Computed values

6-layer MoS2 slab with the stacking sequence AbA BcB AbA BcB AbA BcB, stacking listed bottom to top, anions in uppercase; LDA (remark: not checked against measurements); average electrostatic potential at the atoms of layer 2 relative to those of layer 1 (layers numbered from the bottom) -66.6 mV; average electrostatic potential at the atoms of layer 3 relative to those of layer 2 (layers numbered from the bottom) 78.2 mV; average electrostatic potential at the atoms of layer 4 relative to those of layer 3 (layers numbered from the bottom) -78.4 mV; average electrostatic potential at the atoms of layer 5 relative to those of layer 4 (layers numbered from the bottom) 79.0 mV; average electrostatic potential at the atoms of layer 6 relative to those of layer 5 (layers numbered from the bottom) -95.0 mV
4-layer stack of BN in Ab Bc Ca Bc stacking, stacking listed bottom to top, anions in uppercase; r2SCAN+rVV10 (remark: not checked against measurements); average electrostatic potential at the atoms of layer 2 relative to those of layer 1 (layers numbered from the bottom) 142.5 mV; interlayer electron transfer from layer 1 up to layer 2 -3.25 ×10¹² cm⁻²; average electrostatic potential at the atoms of layer 3 relative to those of layer 2 (layers numbered from the bottom) 119.2 mV; interlayer electron transfer from layer 2 up to layer 3 -3.20 ×10¹² cm⁻²; average electrostatic potential at the atoms of layer 4 relative to those of layer 3 (layers numbered from the bottom) -138.3 mV; interlayer electron transfer from layer 3 up to layer 4 3.28 ×10¹² cm⁻²